Within PBE+D3(BJ), MoSeTe (P63mc, No. 186) is found to have an E_rel (reference: P-6m2 ordering, 0% unlike pairs) of -6.600 meV/atom.
WSSe (P-6m2, No. 187) (P-6m2 ordering, 7% unlike pairs) was studied in GFN1-xTB (tight binding), where its E_rel (reference: P-6m2 ordering, 0% unlike pairs) equals 4.911 meV/atom.